First-principles data

SrLaGaSnO6 (P2_1), wavelength: 248, thickness: 2000, diameter: 50, bias: 3, gap: HSE06, bands: semilocal, hole mobility: 10.6, shift: 0.28 by a device simulation on DFT inputs (remark: with an input set by hand) -> μ_p in the photodiode 10.6 cm² V⁻¹ s⁻¹
HgCdBr4 (R-3m), wavelength: 355, thickness: 2000, diameter: 50, bias: 3, gap: HSE06, bands: semilocal, hole mobility: 2.1 by a device simulation on DFT inputs (remark: with an input set by hand) -> μ_p in the photodiode 2.1 cm² V⁻¹ s⁻¹